DFT results

| formula | system | functional | W-Cl distance (bond that the reaction breaks) [Å] | W-Cl Mayer bond order (bond that the reaction breaks) | H-N distance (bond that the reaction breaks) [Å] | H-N Mayer bond order (bond that the reaction breaks) | W-N distance (bond that the reaction forms) [Å] | W-N Mayer bond order (bond that the reaction forms) |
|---|---|---|---|---|---|---|---|---|
| the reactant complex of the gas-phase protolysis WO(NH2)3Cl + NH3 → WO(NH2)4 + HCl | singlet | ωB97X-D3(BJ) | 2.51 | 0.73 | 1.01 | 0.97 | 2.34 | 0.38 |